DFT results

Al on Si's site near the interface of SiO2 on the polar faces of Al0.25Ga0.75N (5.7 Å into the amorphous SiO2 from interface 2, the N face, (000-1), of Al0.25Ga0.75N against SiO2, at a site bonded to 4 O) was studied in r2SCAN (remark: one site in one model; a metastable level in HSE06; includes a wider rearrangement of the stack; involves a charge at which the stack's own anions bond to each other; not converged with the cell's size; the same calculation in HSE06 missed its lab check), where its transition level above valence band of Al0.25Ga0.75N (+2/+1) equals 0.15 eV.